cubic ordered Si0.5Ge0.5 [F-43m], recoiling Ge atom, single 13.1 eV recoil event, 4 Si nearest neighbours, 144-atom supercell at 0 K, initial velocity ~3° from [111] and 68° from the vector to one of those neighbours, aimed to miss the Si atom 4.1 Å ahead by 2.1 Å by r2SCAN molecular dynamics => distance of the struck atom from its site (at 60.86 fs) 2.84 Å, distance of the struck atom from its site (at 89.85 fs) 3.61 Å, distance of the struck atom from its site (at 134.48 fs) 4.59 Å, distance of the struck atom from its site (at 199.07 fs) 5.35 Å, distance of the struck atom from its site (at 298.43 fs) 5.22 Å, distance of the struck atom from its site (at 442.51 fs) 4.31 Å
SiO2, recoiling O atom, α-quartz structure, bonded to 2 Si, 180-atom cell at 0 K, kicked about 3° off [000-1], 45° from pointing at a bonded neighbour, on a line that passes 1.2 Å from the Si atom 1.1 Å ahead, one trajectory after a recoil of 20.6 eV by r2SCAN molecular dynamics => distance of the struck atom from its site (at 28.74 fs) 2.85 Å, distance of the struck atom from its site (at 43.43 fs) 3.42 Å, distance of the struck atom from its site (at 61.92 fs) 3.49 Å, distance of the struck atom from its site (at 95.67 fs) 3.34 Å, distance of the struck atom from its site (at 140.51 fs) 3.33 Å, distance of the struck atom from its site (at 207.79 fs) 3.28 Å
hexagonal carborundum [P63mc], recoiling Si atom, 4H polytype, single trajectory of a 24.8 eV PKA on one of the inequivalent sites, coordinated by 4 C, 192-atom supercell at 0 K, recoil direction about 3° from [10-10] and 17° from the direction to a bonded neighbor, impact parameter 0.5 Å with the C atom 1.8 Å ahead by r2SCAN molecular dynamics => distance of the struck atom from its site (at 36.67 fs) 1.59 Å, distance of the struck atom from its site (at 56.3 fs) 1.47 Å, distance of the struck atom from its site (at 81.55 fs) 0.78 Å, distance of the struck atom from its site (at 124.29 fs) 0.33 Å, distance of the struck atom from its site (at 183.89 fs) 0.33 Å, distance of the struck atom from its site (at 275.17 fs) 0.28 Å
cubic elemental silicon [Fd-3m], recoiling Si atom, single 11.9 eV recoil event, 4 Si nearest neighbours, 144-atom supercell at 0 K, initial velocity ~3° from [-2-1-1] and 59° from the vector to one of those neighbours, aimed to miss the Si atom 4.4 Å ahead by 0.8 Å by r2SCAN molecular dynamics => distance of the struck atom from its site (at 38.44 fs) 2.64 Å, distance of the struck atom from its site (at 57.99 fs) 3.20 Å, distance of the struck atom from its site (at 81.61 fs) 3.56 Å
hexagonal aluminium nitride [P63mc], recoiling N atom, wurtzite phase, primary knock-on atom with 4 Al nearest neighbors, 192-atom simulation cell, T = 0 K, initial velocity along [0.11 0.08 -0.19 -1], 10° from the vector to a nearest neighbor, aimed 0.3 Å wide of the Al atom 1.9 Å ahead, one 51.4 eV recoil event by r2SCAN molecular dynamics => distance of the struck atom from its site (at 25.98 fs) 1.80 Å, distance of the struck atom from its site (at 38.71 fs) 2.21 Å, distance of the struck atom from its site (at 60.47 fs) 2.60 Å, distance of the struck atom from its site (at 87.43 fs) 2.76 Å, distance of the struck atom from its site (at 129.59 fs) 2.86 Å, distance of the struck atom from its site (at 196.27 fs) 2.87 Å
trisilicon tetranitride, recoiling N atom, β-Si3N4, 182-atom supercell, T = 0 K, single 56.3 eV recoil event, site not on a 3-fold axis, coordinated by 3 Si, initial velocity along [-0.03 -0.1 0.13 1], 60° from the vector to a bonded atom, Si lying 3.4 Å along and 0.3 Å off the recoil line by r2SCAN molecular dynamics => distance of the struck atom from its site (at 26.09 fs) 2.10 Å, distance of the struck atom from its site (at 38.86 fs) 2.58 Å, distance of the struck atom from its site (at 58.11 fs) 3.16 Å, distance of the struck atom from its site (at 88.94 fs) 3.27 Å, distance of the struck atom from its site (at 130.76 fs) 3.02 Å, distance of the struck atom from its site (at 195.1 fs) 3.24 Å
cubic gallium monoarsenide [F-43m], recoiling As atom, single 13.1 eV recoil event, 4 Ga nearest neighbours, 144-atom supercell at 0 K, initial velocity ~3° from [100] and 52° from the vector to one of those neighbours, aimed to miss the Ga atom 4.3 Å ahead by 1.9 Å by r2SCAN molecular dynamics => distance of the struck atom from its site (at 6.91 fs) 0.40 Å, distance of the struck atom from its site (at 8.92 fs) 0.51 Å, distance of the struck atom from its site (at 13.07 fs) 0.73 Å, distance of the struck atom from its site (at 19.82 fs) 1.06 Å, distance of the struck atom from its site (at 27.38 fs) 1.39 Å, distance of the struck atom from its site (at 41.83 fs) 1.95 Å
aluminum(III) oxide, recoiling O atom, corundum phase, 190 atoms, 0 K, one run, recoil atom 4-fold coordinated by Al, initial kinetic energy 56.3 eV, directed at ≈3° to [10-10] and 39° to the vector toward a coordinating atom, along a line passing 0.2 Å from the O atom 2.9 Å in front by r2SCAN molecular dynamics => distance of the struck atom from its site (at 2.59 fs) 0.67 Å, distance of the struck atom from its site (at 3.91 fs) 0.98 Å, distance of the struck atom from its site (at 5.78 fs) 1.40 Å, distance of the struck atom from its site (at 8.32 fs) 1.92 Å, distance of the struck atom from its site (at 12.29 fs) 2.56 Å, distance of the struck atom from its site (at 18.98 fs) 3.31 Å